Simulation summary

dissociation of adsorbed CCHCHC into 2 adsorbed CHC on Ru(10-15)
functional: harmonic transition-state theory on rev-vdW-DF2
remark: this method missed its lab check on barriers
log10 of the forward rate constant in s⁻¹ (200 °C): 5.0
log10 of the forward rate constant in s⁻¹ (300 °C): 6.4
log10 of the forward rate constant in s⁻¹ (400 °C): 7.5
log10 of the backward rate constant in s⁻¹ (300 °C, per site at unit coverages): 0.3

the reaction Al(N(CH3)3)* → Al* + N(CH3)3* on Al/Rh-terminated RhAl(110)
functional: harmonic transition-state theory on rev-vdW-DF2
remark: this method missed its lab check on barriers
log10 of the forward rate constant in s⁻¹ (200 °C): 2.7
log10 of the forward rate constant in s⁻¹ (300 °C): 4.6
log10 of the forward rate constant in s⁻¹ (400 °C): 5.9
log10 of the backward rate constant in s⁻¹ (300 °C, per site at unit coverages): 8.6